PBEsol+DMFT gives Ba2Cu2SO3 (Fmmm, No. 69) a calculated band gap of 0.0 eV.
DFT-r2SCAN gives Mg3Ir2Cu (Cmmm) a calculated band gap of 0.0 eV.
DFT-HSE06 predicts that a (0 0 1)-oriented ScFe4P2 surface (P42/mnm, No. 136) (7.0 Å thick) has a calculated band gap of 0.0 eV.
DFT-HSE06 gives a (1 0 0)-oriented Ir2Zn2B surface (P4/mbm, No. 127) (5.7 Å thick) a calculated band gap of 0.0 eV.
DFT (LDA) gives K2Sr2STe2 (Immm, No. 71) a calculated band gap of 1.6 eV.
DFT-HSE06 predicts that EuCdSn (P63mc) has a calculated band gap of 0.0 eV.
DFT-PBEsol predicts that Ca3SnSe4 (Pm-3m) (remark: doubtful: the gap is so narrow that the bands may be crossed or inverted) has a calculated band gap of 0.1 eV.
MS2 predicts that YCu4Al2 (I4/mmm, No. 139) has a calculated band gap of 0.0 eV.
MGGAC predicts that a (0 1 0)-oriented RuSeTe surface (P21/c, No. 14) (12.3 Å thick) has a calculated band gap of 0.6 eV.
v2-sregTM gives a (0001)-oriented Ta2Mo5 surface (R-3m, No. 166) (19.3 Å thick) a calculated band gap of 0.0 eV.
DFT-HSE06 gives the (010) surface of YCuO3 (Pbcm) (18.2 Å film) a calculated band gap of 2.0 eV.
HISS+SOC predicts that CsF2 (I4/mmm, No. 139) has a calculated band gap of 0.0 eV.
HSE12s predicts that a (1 1 0)-oriented IrCo4Al5 surface (P4/mmm, No. 123) (8.1 Å thick) has a calculated band gap of 0.0 eV.
DFT-r2SCAN predicts that matlockite-type BaFI (P4/nmm) has a calculated band gap of 4.3 eV.
DFT-HSE06 gives the (11-20) surface of RhNi2Te6 (P-31m) (10.1 Å film) a calculated band gap of 0.0 eV.
HISS+SOC predicts that a (11-20)-oriented Th2N2S surface (P-3m1, No. 164) (4.0 Å thick) has a calculated band gap of 2.7 eV.
DFT-HSE06 predicts that ordered Sr0.5Ca0.5Ge2O5 (P1, No. 1) has a calculated band gap of 4.4 eV.
DFT-HSE06 gives the (10-10) surface of TaMoSi (P-62m) (17.9 Å film) a calculated band gap of 0.0 eV.
r2SCAN+SOC predicts that a (1 0 0)-oriented YRh2B2C surface (I4/mmm, No. 139) (5.6 Å thick) has a calculated band gap of 0.0 eV.
HSEsol predicts that a (0 1 0)-oriented ordered Cd0.6Hg0.4Se0.4Te0.6 surface (Cm, No. 8) (4.5 Å thick) has a calculated band gap of 2.3 eV.
LC-ωPBE gives half-Heusler NaCdAs a calculated band gap of 4.5 eV.
vdW-DF3-opt1 predicts that InB2NSb2 (Cm, No. 8) has a calculated band gap of 0.0 eV.
HISS predicts that a (1 0 1)-oriented Pt5PdCu4 surface (P4/mmm, No. 123) (10.8 Å thick) has a calculated band gap of 0.0 eV.
DFT-HSE06 gives a slab model of the (110) surface of Cu4Al (~12 Å slab cut parallel to {210} of the cubic parent structure, with Ni occupying the outermost Cu sites) a calculated band gap of 0.0 eV.
DD-RSH-CAM gives Rb2PdBr3I (Amm2) a calculated band gap of 4.0 eV.
DFT-r2SCAN predicts that a (0 0 1)-oriented YRu4P2 surface (P42/mnm, No. 136) (5.6 Å thick) has a calculated band gap of 0.0 eV.
r2SCAN+SOC predicts that a (1 1 0)-oriented IrGaGe2 surface (Cmcm, No. 63) (7.1 Å thick) has a calculated band gap of 0.0 eV.
HSE06+D3(BJ) predicts that TaMoS2Se2 (P2/m, No. 10) has a calculated band gap of 0.0 eV.
LDA (VWN) predicts that BaYAgTe3 (Cmcm) has a calculated band gap of 0.7 eV.
DFT-HSE06 gives a (11-20)-oriented YRh2PdGa4 surface (R-3m, No. 166) (6.3 Å thick) a calculated band gap of 0.0 eV.
DFT-r2SCAN gives a slab model of the (11-20) surface of InGaTe (~8 Å thick) a calculated band gap of 0.0 eV.
DFT-HSE06 gives Y5Pd4Ga (P4/mmm, No. 123) a calculated band gap of 0.0 eV.